Simulation summary

[r2SCAN+rVV10] CdPbTe2 (P2_12_12_1, orthorhombic): compression modulus = 33 GPa
[r2SCAN meta-GGA] Al3CoMn6 (R-3m, rhombohedral): compression modulus = 90 GPa
[r2SCAN+rVV10] GaMnSb2O6 (P-1, triclinic): compression modulus = 42 GPa
[r2SCAN+rVV10] Cs2Be2O8P2 (C2/m, monoclinic): compression modulus = 71 GPa
[r2SCAN meta-GGA] LiNbO3-type ULiO3: compression modulus = 93 GPa
[r2SCAN meta-GGA] Ni3ScB (Pm-3m, cubic): compression modulus = 179 GPa
[r2SCAN+rVV10] PtMgTeO6 (P312, trigonal): compression modulus = 70 GPa
[r2SCAN+rVV10] CdPbCs2Te4 (I-42m, tetragonal): compression modulus = 19 GPa